Computed values

crystal & symmetry & system & method & DOS within ~0.2 eV of E$_{F}$ [states/eV per atom] \\
\hline
palladium copper antimonide (Pd$_{3}$Cu$_{3}$Sb$_{2}$) & Pmm2, orthorhombic & lattice fixed to that of Ag$_{3}$Cu$_{3}$Sb$_{2}$ & LAK & 0.396 \\